Formula, Symmetry, Functional, Shear modulus [GPa], Young's modulus [GPa], Poisson ratio, Density [g/cm³], Hydrostatic bulk modulus [GPa], Universal anisotropy index
zinc iron aluminum oxide ZnFeAlO4, #74, r2SCAN+U, 91.7, 238, 0.30, 4.99, 196, 0.58
InTi5Se2S6, #12, r²SCAN, 39.9, 99.0, 0.24, 4.32, 62.7, 0.34